## Pb2PoS in R-3m
HSE06 with spin-orbit coupling results
Eg (HSE06+SOC): 0.00 eV

## BaSrPb2Sn2 in P2/m
HSE06 with spin-orbit coupling results
Eg (HSE06+SOC): 0.00 eV
signed inversion gap at the HSE06 level (positive if normal, negative if inverted): -1.77 eV

## TaTcOsGe in F-43m
HSE06 with spin-orbit coupling results
Eg (HSE06+SOC): 0.00 eV
signed inversion gap at the HSE06 level (positive if normal, negative if inverted): -0.17 eV

## InSbTe in R-3m
HSE06 with spin-orbit coupling results
Eg (HSE06+SOC): 0.00 eV
signed inversion gap at the HSE06 level (positive if normal, negative if inverted): -0.39 eV

## MgHg7Te8 in F-43m
HSE06 with spin-orbit coupling results
Eg (HSE06+SOC): 0.00 eV
signed inversion gap at the HSE06 level (positive if normal, negative if inverted): -0.05 eV

## gallium bismide in Pnnm
HSE06 with spin-orbit coupling results
Eg (HSE06+SOC): 0.00 eV
signed inversion gap at the HSE06 level (positive if normal, negative if inverted): -0.42 eV

## NaHgBi in Pnma
HSE06 with spin-orbit coupling results
Eg (HSE06+SOC): 0.00 eV

## Zn4Sn5Bi6Te in F-43m
HSE06 with spin-orbit coupling results
Eg (HSE06+SOC): 0.00 eV
signed inversion gap at the HSE06 level (positive if normal, negative if inverted): -0.33 eV